Calculated properties

- orthorhombic Sn2PbS2Se (Cmcm, No. 63): HSE06 (remark: doubtful: it includes the strain energy of another functional's geometry) enthalpy of mixing ΔH_mix from the I4/mmm end members Pb3S2Se and Sn3S2Se 0.469 meV atom⁻¹